Calculated properties

formula  case  method  remark  result
amorphous InGaZnO_x (In/Ga/Zn molar ratio 2/1/3)  Zn atom (bonded to 4 O and 1 H; to 4 O without the defect; 1.75 Å from the defect) at interstitial H (charge -1; as H on metal; nearest metals Zn at 1.5 Å, Zn at 1.8 Å, Zn at 1.9 Å, Zn at 2.9 Å and Zn at 3.4 Å)  DFT (r2SCAN)  not checked against measurements; a learned potential made the glass; usually not the lowest form at this charge; includes a lasting rearrangement of the glass; without the cell's charged background, about 0.2 eV higher per unit of positive charge; with the core hole its sign may differ  Zn 1s binding energy shift in the initial-state approximation, relative to the Zn mean in the pristine film 0.17 eV; initial-state Zn 1s core-level binding energy shift relative to the same atom in the defect-free structure -0.02 eV
Ar at the Σ13 symmetric tilt grain boundary of fcc Cu with boundary plane (320) and tilt axis [001]  one solute atom per 0.69 nm²  DFT-PBEsol  only its sign in r2SCAN was checked against measurements  Δ(2γ_int) per solute atom in the Rice-Wang model, solute in the as-cleaved position (negative = embrittling) -4.06 eV